DFT results

At the ωB97M-V//r²SCAN+rVV10 with a CCSD(T) cluster correction level, the ligand transfer F* + GeCl4 → Cl* + GeFCl3, which hands Cl to a top Si atom (originally bonded to 3 O and 1 F) on α-cristobalite SiO2(101), θ(F) = 4.9 nm⁻² (1.63 nm² surface cell) (remark: not checked against measurements) shows an adsorption energy E_ads prior to reaction, with negative values for exothermic adsorption of -0.38 eV, a reaction energy from the separated reactants to the separated products of 0.65 eV, a reaction energy before product desorption, relative to the separated reactants of 0.37 eV and an E_des of the gaseous product of 0.28 eV.
At the r²SCAN level, an H atom (neighbours Zn at 1.68 Å (which has 4 O), Zn at 1.88 Å (4 O), Zn at 2.06 Å (4 O); nearest O at 2.52 and 2.55 Å) at interstitial H (charge -1; as H on metal; nearest metals Zn at 1.7 Å, Zn at 1.9 Å, Zn at 2.1 Å, Ga at 2.7 Å and Zn at 2.7 Å) in low-density non-crystalline InGaZnO4 (mass density 5.53 g/cm³) (remark: such values missed their lab check, which had only other elements; a learned potential made the glass; usually not the lowest form at this charge) shows a C_Q (e²qQ/h) of ²H of 0.040 MHz and an EFG tensor asymmetry of 0.69.
According to rev-vdW-DF2, the O/Ru(0001) penetration TS (the most weakly bound atom of an adsorbed layer of 5.2 O atoms/nm² (3 per cell), with the others left on the surface, between its most stable site up to 2.15 Å deep and that 2.15 to 4.3 Å deep) has a magnitude of the largest host-atom displacement from all O in the simulation cell of 0.35 Å and an E_strain of the host lattice (whole cell, due to all O atoms) of 3.26 eV.
According to HSE06//r²SCAN+rVV10, the initially bare monoclinic HfO2 (-111) surface at a HCl coverage of 0.8 nm⁻² (1.31 nm² surface cell) has an E_HOMO of the slab (vs. vacuum level) of -7.62 eV and a conduction band minimum of the slab relative to vacuum of -2.01 eV.
At the r²SCAN+rVV10 level, ZrCp(NMe2)3 adsorbed on Si(110), with one H on each top Si atom (coverage 0.80 per nm², intact) shows a surface preparation energy (distortion to the adsorption geometry) of 0.01 eV, an adsorbate deformation energy of 0.04 eV, a ΔE_int of the deformed adsorbate and slab of -0.62 eV and a non-local van der Waals contribution to the adsorption energy of -0.49 eV.